DFT results

Within HSE06, Ba₂CaZr₃O₉ (barium calcium zirconium oxide) (P-3m1, #164) is found to have a theoretical band gap of 4.73 eV.
Within r2SCAN, TaTiSiGe (Pmm2, #25) (uniaxially strained by +2% along [010], zero transverse strain) is found to have a mean nearest-neighbour distance of 2.620 Å, a minimum distance from Si to its nearest neighbors of 2.591 Å and a maximum first-shell Si–neighbour separation r_max of 2.731 Å.
BaSnZr₂O₆ (barium tin zirconium oxide) (Pmm2, #25) ((010) biaxial strain, ε_∥ = -3.6%, ε_⊥ = 0) was studied in r2SCAN, where its theoretical band gap equals 3.23 eV.
Within PBEsol, KYHf₂O₆ (potassium yttrium hafnium oxide) (Amm2, #38) (with the lattice vectors of KLaHf₂O₆) (remark: doubtful) is found to have a conduction-band effective mass of 1.05 m_e.
SiC (Cm, #8) was studied in LAK, where its theoretical band gap equals 0.00 eV. In experiments on SiC (4H, P63mc), the band gap is 3.3 eV (indirect).
Within PBEsol, Hf₃ZrO₈ (hafnium zirconium oxide) (P-42m, #111) is found to have a lattice constant a of 5.052 Å, a unit cell dimension c of 5.146 Å, a density ρ of 9.543 g cm⁻³ and a mean nearest-neighbour distance of 2.070 Å.
HfNb₃O₈ (hafnium niobium oxide) (Immm, #71) ((010) biaxial strain, ε_∥ = +3.6%, ε_⊥ = 0) was studied in PBE, where its D(E) averaged from about 0.4 eV below to about 0.4 eV above E_F equals 0.605 states/eV per atom, its energy relative to the unstrained structure equals 50.01 meV/atom and its average in-plane stress (tensile positive) equals 17.03 GPa.
TiO₂ (titanium oxide) (P3₁21, #152) was studied in r2SCAN+D3(BJ)-ATM, where its theoretical minimum direct band gap equals 4.092 eV. When TiO2 (anatase, I41/amd) is measured, the smallest direct gap is 3.5 eV.
Within PBEsol, GeSi₄C₅ (I-4m2, #119) (uniaxially strained by +2.4% along [110], zero transverse strain) is found to have a mean nearest-neighbour distance of 1.912 Å, a minimum distance from Si to its nearest neighbors of 1.901 Å and a maximum first-shell Si–neighbour separation r_max of 1.910 Å.
Within PBEsol, In2BAs3 (Imm2) is found to have a volume per atom of 22.4 Å3/atom.
Within LDA, WS2 (Pa-3) is found to have a ΔE_f of -0.38 eV/atom. When WS2 (C7, P63/mmc) is measured, the formation enthalpy is -259.4 kJ/mol (298.15 K).
Within B3LYP, Si₅Ge₃ (P-43m, #215) (-1% (110) biaxial strain) is found to have a theoretical minimum direct band gap of 1.581 eV.